Y(C2N3)(CN2) [No. 62]
functional: r²SCAN+rVV10
magnetic moment: 0.00 μ_B/atom

magnesium beryllium selenide MgBeSe2 [No. 33]
functional: r²SCANh
magnetic moment: 0.00 μ_B/atom

intermetallic Ti5Mn4 [No. 139]
functional: r2SCAN meta-GGA
remark: the magnetic order is undecided
magnetic moment: 0.00 μ_B/atom

lithium bismuth selenide LiBiSe2 [No. 227]
functional: r²SCAN+rVV10
magnetic moment: 0.00 μ_B/atom

molybdenum oxide Mo3O5 [No. 2]
functional: HSE06 hybrid DFT
magnetic moment: 0.00 μ_B/atom

manganese zinc carbide Mn2ZnC [No. 129]
functional: r2SCAN meta-GGA
magnetic moment: 0.00 μ_B/atom

Co3O2(TeO3) [No. 1]
functional: r²SCAN+U+rVV10
magnetic moment: 0.09 μ_B/atom

CuNbCO5 [No. 2]
functional: r²SCAN+rVV10
remark: the magnetic order is undecided
magnetic moment: 0.00 μ_B/atom

intermetallic ZrZnBi2 [No. 10]
functional: r²SCAN+rVV10
magnetic moment: 0.00 μ_B/atom

potassium manganese chloride K2MnCl6 [No. 225]
functional: HSE06 hybrid DFT
magnetic moment: 0.00 μ_B/atom

praseodymium copper oxide PrCuO3 [No. 62]
functional: r²SCAN+U
remark: 4f moments left out
magnetic moment: 0.00 μ_B/atom

tantalum silicide Ta4Si3 [No. 69]
functional: r2SCAN meta-GGA
magnetic moment: 0.00 μ_B/atom